{"compound": "half-Heusler NiMnSb", "space_group": "F-43m", "observed": "saturation moment per atom 1.33 μB (C1_b half-Heusler)", "method": "r2SCAN meta-GGA", "net magnetic moment [μB/atom]": 1.35}
{"compound": "PbAs2O6", "space_group": "P-31m", "method": "HSEsol", "net magnetic moment [μB/atom]": 0.00}